The 24 Ga atoms in amorphous InGaZnO4 of low density (5.24 g/cm³) (defect-free, quenched sample 2) was studied in r2SCAN with semicore states (remark: such values missed their lab check; a learned potential made the glass), where its overall mean magnitude of the ⁷¹Ga NMR quadrupolar coupling C_Q equals 18.0 MHz, its mean absolute ⁷¹Ga quadrupolar coupling constant C_Q over the 20 sites coordinated by 4 O atoms equals 18.3 MHz and its mean absolute ⁷¹Ga quadrupolar coupling constant C_Q over the 4 sites coordinated by 5 O atoms equals 16.6 MHz.